| Crystal | Symmetry | Method | Result |
|---|---|---|---|
| Ga3Ti4Si5 | Cm | DFT (PBEsol) | formation energy per atom -0.6 eV atom⁻¹ |
| VBaAsO6 | P312 | PBEsol+U | average ε∞ 4.571; long-wavelength refractive index n∞ averaged over polarisation directions 2.138 |